First-principles data

| compound | symmetry | system | method | distance between Ta and its 3 nearest B neighbours [Å] | Ta–B stretching force constant for the 3 nearest B neighbors [eV/Å²] | Ta–B distance (4th nearest B atom) [Å] | k_stretch(Ta–B) for the 4th nearest B [eV/Å²] | distance between Ta and its 3 nearest P neighbours [Å] | Ta–P stretching force constant for the 3 nearest P neighbors [eV/Å²] |
|---|---|---|---|---|---|---|---|---|---|
| zinc-blende BP | F-43m | Ta_i defect, q = +1 | r2SCAN | 2.13 | 12.2 | 2.24 | 13.3 | 2.41 | 9.4 |